Simulation summary

| formula | space group | case | theory | remark | result |
|---|---|---|---|---|---|
| bare amorphous InGaZnO4 substrate | - | surface O atom (bonded to Ga, In and Zn; 2.5 Å below the adsorbate-free surface's top heavy atom) beside reacted ZnEt2 (split into C2H5Zn (on O) and C2H5 (on In)), adsorbate coverage of 0.86 per nm² | r2SCAN ΔSCF on r2SCAN+rVV10 geometries | its lab check passed, but had no case like this; one small patch, and a learned potential made the glass; other products may be lower | E_B(O 1s) (adsorbate-free surface E_vac = 0, calibrated to one experimental line) 536.04 eV; binding energy offset of the oxygen 1s photoemission peak from the substrate's own peak 0.00 eV; O 1s CLS in the initial-state approximation, relative to the substrate peak 0.20 eV; O 1s XPS shift due to final-state effects, measured from the substrate's own peak -0.20 eV |
| GaP | F-43m | Se_P at the (111) intrinsic stacking fault, charge state +1 | PBEsol on rescaled r2SCAN geometries (VASP) | not checked against measurements; uncertain by about 0.005 eV from the potential step across the fault | dopant segregation energy at the site closest to the fault plane, taken from the side of the polar fault with the lower dopant energy, negative values meaning segregation is favored -0.021 eV |
| amorphous Al2O3 with 7.2 OH per nm² | - | reaction [C2H5O]* + Mo(cht)(CO)3 → [C2H5O]Mo(cht)(CO)2* + CO (Mo(cht)(CO)3 = tricarbonyl(cycloheptatriene)molybdenum) at a full inhibitor layer of ethanol (bound by EtOH + OH* → C2H5O* + H2O; 5.4 per nm²), 1.11 nm² cell | optB88-vdW//r2SCAN+rVV10 | not checked against measurements; a spectator ligand has slipped on or left its metal; an unconfirmed saddle; one patch of a glass that a learned potential made; the slab has a lower form | transition-state energy referenced to the reactants at infinite separation 1.62 eV; activation barrier from the adsorbed state 2.47 eV |
| NH2 adlayer on Si-terminated TaSi2(10-12) | - | slab area 1.53 × 10⁻¹⁴ cm² per cell | rev-vdW-DF2 | not checked against measurements; the surface itself rearranges; lies above a mixture of thinner and denser layers in rev-vdW-DF2; may be far too high, as forms that rebuild the surface were set aside | average formation energy per adsorbate with respect to NH3 and H2 gases, 14.4 adsorbates/nm² -0.34 eV |
| HCl adsorbed on α-cristobalite SiO2(101) with 4.9 NH2 per nm² | - | coverage 0.61 per nm², intact | r2SCAN+rVV10 | the surface is metastable, as it has a lower form; at best metastable, as a reacted form is lower in r2SCAN+rVV10 | smallest H-acceptor separation among adsorbate-donated Cl-H···O hydrogen bonds 1.85 angstrom; largest adsorption-induced change in Cl-H bond length 0.030 angstrom |
| (2×1)-reconstructed Si(100) carrying one H on every dimer atom | - | etch step (*Ge)(*Si)(*SiH)SiF + HF(g) → (*Ge)(*Si)SiF2 + *SiH2 (HF breaking the Si-Si dimer bond; Ge in place of one of the site's Si neighbours), periodic surface cell, 1.18 nm² in area | r2SCAN+rVV10 | - | Si-F separation at the saddle point (bond formed in the reaction) 2.02 angstrom; Si-H separation at the saddle point (bond formed in the reaction) 2.02 angstrom; interatomic F-H distance in the activated complex (bond cleaved by the reaction) 1.02 angstrom; Si···Si separation in the transition state, a bond that is broken 2.92 angstrom; lower bound for the TS imaginary mode (magnitude) 354 cm^-1 |
| SiCl adsorbed on Mo(110) | - | slab area 1.12 × 10⁻¹⁴ cm² per cell | r2SCAN+rVV10//rev-vdW-DF2 | lies above a mixture of thinner and denser layers in rev-vdW-DF2 | average formation energy per adsorbate at a coverage of 11.6 nm⁻², relative to gas-phase SiH4, HCl and H2 -1.82 eV |
| a-Si3N4 with 4.3 NH2/nm² and 4.3 NH/nm² | - | reaction MeSO3H → CH3SO3* + H* (MeSO3H = methanesulfonic acid), supercell area 1.16 nm², p_gas = 10 Pa | transition-state theory on r2SCAN+rVV10 | this method missed its lab check on sticking probabilities; its edge-sharing tetrahedra may be unusually reactive; no saddle was found; one patch of a glass that a learned potential made; the slab has a lower form | log10 of the site-normalised forward rate (s⁻¹) at 250 °C, reverse step neglected 4.4 |
| single gas-phase pair of neutral C and Nb atoms | - | lowest-energy state found, classical scattering from the repulsive branch, as a function of c.m. collision energy | scalar-relativistic MP2 | not checked against measurements | momentum-transfer cross section at 100 eV 2.42 Å²; momentum-transfer cross section at 300 eV 1.45 Å²; momentum-transfer cross section at 1000 eV 0.674 Å²; momentum-transfer cross section at 3000 eV 0.294 Å² |
| gaseous ScHEt2 | - | name: diethylhydridoscandium | CCSD(T)//ωB97X-D3(BJ) | not checked against measurements | first vertical ionization energy 8.44 eV; adiabatic IE 7.64 eV; adiabatic electron affinity (rearranged anion) 0.48 eV; anion vertical detachment energy (after anion rearrangement) 0.86 eV |
| coherent, periodic multilayer of rock-salt-type MgO and BeO with layers parallel to (001) | - | 3/1 stacking of cation planes, fully relaxed cell, P21 symmetry, pseudocubic setting a ≤ b | PBEsol on r2SCAN+rVV10 geometries | this method missed its lab check; functionals give different space groups | ion-clamped dielectric constant in the a direction 3.14; high-frequency relative permittivity ε_∞ in the b direction 3.16; high-frequency dielectric constant along c 3.24 |
| N_O in amorphous In-Ga-Zn-O (In:Ga:Zn = 5:1:6) | - | oxygen site, original nearest neighbors: Ga 1.82 Å, In 2.15 Å, In 2.16 Å | DD-PBE0 | a learned potential made the glass; not checked against measurements, and a related check on crystals missed; a single hole may be bound too weakly; one site in one model; may include the glass's own relaxation | (+/0) defect level below the bottom of the conduction band 0.44 eV; (0/−) defect level below the bottom of the conduction band 0.53 eV; (+/0) defect level above the top of the valence band 2.51 eV; (0/−) defect level above the top of the valence band 2.42 eV |
| clean (0001) facet of Ru | - | reaction [C2H5O]* + Hf(OtBu)4 → OtBu* + [C2H5O]Hf(OtBu)3 (Hf(OtBu)4 = tetrakis(tert-butoxo)hafnium) at a full inhibitor layer of ethanol (bound by EtOH → C2H5O* + ½ H2; 5.7 per nm²), less one molecule per cell,, supercell area 1.57 nm², p_gas = 10 Pa | transition-state theory on optB88-vdW//r2SCAN+rVV10 | not checked against measurements; an unconfirmed saddle; the separated products may be too high; with estimated vibrations | log10 of the net rate per site in s⁻¹ at 150 °C, for this reaction in the absence of competing ones -16.3; log10 of the net rate per site in s⁻¹ at 250 °C, for this reaction in the absence of competing ones -14.2; log10 of the net rate per site in s⁻¹ at 350 °C, for this reaction in the absence of competing ones -12.7 |
| perovskite LaScO3 | - | (001) film at -3% biaxial strain, space group P21/m, pseudocubic axes a ≤ b | r2SCAN+rVV10 | not checked against measurements | a-axis length 3.920 angstrom; b-axis lattice constant 3.920 angstrom; c 4.151 angstrom; V per formula unit 63.78 Å³; mean bridging-anion bond angle between neighbouring octahedra 148.8 deg; maximum deviation of the cell angles from 90° 0.8 deg |
| bare RuAl(110) | - | O atom (bonded to 2 Al and 2 Ru of the surface) of reacted NO (split into N (on Al and Ru) and O (on Al and Ru)), coverage 1.00 per nm² | r2SCAN+rVV10 | other products may be lower | shortest adsorbate–surface O–Al distance 1.81 angstrom; longest O–Al bond length to the surface 1.83 angstrom; shortest adsorbate–surface O–Ru distance 2.26 angstrom; longest O–Ru bond length to the surface 2.47 angstrom; height z (z = 0 at the top heavy atom of the adsorbate-free surface) 1.1 angstrom |
| gaseous AgI | - | name: silver monoiodide | r2SCAN-D4//ωB97X-D3(BJ) | not checked against measurements | adiabatic electron affinity 1.68 eV |
| H-terminated 4H-SiC(0001) (one H per surface Si atom) | - | etch step (*C)3SiH + HCl(g) → (*C)3SiCl + H2(g) (HCl replacing H), simulation box with 0.98 nm² in-plane area | rev-vdW-DF2//r2SCAN+rVV10 | r2SCAN+rVV10 missed its lab check on barriers; on the hexagonally stacked one of this polytype's two terraces | activation energy from the adsorbed state 1.61 eV; ΔE‡ measured from the separated reactants 1.49 eV; reverse activation energy relative to the adsorbed products 2.49 eV; overall activation energy (maximum energy rise from any state to any later state, desorption included) 1.61 eV |
| Al-substituted SiGe (F-43m, Ge-site dopant fraction 6.25%, dopant concentration 1.5×10²¹ cm⁻³) | - | long-range-ordered alloy, regularly spaced neutral dopants, constrained to the pristine r2SCAN cell, no SO coupling | HSE06 on r2SCAN geometries | not checked against measurements | dopant scattering strength for holes 0.36 eV from the band edge at scattering vector 0.80 Å⁻¹, as rms matrix element times cell volume 82 eV Å³ |
| an isolated pair of neutral Ne and Pb atoms | - | lowest electronic state found, relative to the separate atoms | scalar-relativistic MP2 | not checked against measurements; lacks spin-orbit coupling, which matters here | pair potential V(r) at r = 0.9 Å 169.0 eV; pair potential V(r) at r = 1 Å 109.4 eV; pair potential V(r) at r = 1.1 Å 69.96 eV; pair potential V(r) at r = 1.2 Å 44.77 eV; pair potential V(r) at r = 1.3 Å 28.80 eV; pair potential V(r) at r = 1.4 Å 18.67 eV |
| breaking of the Si-N bond by HF2⁻(aq) in SiN_x modeled as the cluster Si(NHSiH3)2F-NHSiH3 | - | 3 additional explicit H₂O, etchant at 1 mol L⁻¹, associative reaction path | ωB97M-V/C-PCM//B3LYP-D4 | this method missed its lab check; the change with temperature is unreliable; ωB97M-V's Si-N barriers are far below those from measured etch rates | log10 of the Eyring rate constant per bond (s⁻¹) at 80 °C and 1 M etchant 4.9 |
| hydroxylated m-ZrO2(-111) with 4.5 × 10¹⁴ bridging OH/cm² | - | reaction [C6H5N]H* + Ru(EtCp)2 → [C6H5N]Ru(EtCp)* + EtCpH (Ru(EtCp)2 = bis(ethylcyclopentadienyl)ruthenium) at a full inhibitor layer of aniline (bound by aniline + OH* → C6H6N* + H2O; 2.3 per nm²), less one molecule per cell,, supercell area 1.33 nm², p_gas = 10 Pa | transition-state theory on r2SCAN+rVV10 | not checked against measurements; with estimated vibrations | log10 A (s⁻¹), reaction from the adsorbed state, 250 °C 12.5; common logarithm of the forward reaction rate coefficient (per second, from the adsorbed state) at 250 °C -15.3 |
| gas-phase dissociative electron attachment e⁻ + tBuCOOH → (CH3)3CCO + OH⁻ | - | parent molecule: pivalic acid | CCSD(T)//ωB97X-D3(BJ) | not checked against measurements | reaction threshold energy from thermochemistry at 0 K 2.81 eV |
| wurtzite GaN with Y on 16.7% of the cation sites | - | (0001) film at -3% biaxial strain, one quasi-random Ga40Y8N48 cell | GGA-PBEsol | not checked against measurements | √(C_33^D/ρ) 7.33 km s⁻¹ |
| a-In–Ga–Zn–O with cation ratio In:Ga:Zn = 2:1:2 | - | O atom (bonded to 3 In and 1 Zn; 3.43 Å from the defect) at interstitial H (charge -1; as H on metal; nearest metals In at 1.9 Å, In at 2.0 Å, Zn at 3.1 Å, Zn at 3.3 Å and Zn at 3.5 Å) | LAK on r2SCAN geometries | such values missed their lab check; a learned potential made the glass; usually not the lowest form at this charge; includes a lasting rearrangement of the glass | ¹⁷O quadrupole coupling C_Q (eQV_zz/h) -2.45 MHz |